Simulation summary

YRuP (space group P-62m), neutral H interstitial, 27-atom cell by DFT-r2SCAN → average DOS within approximately ±0.4 eV of the Fermi level 0.320 states/eV per atom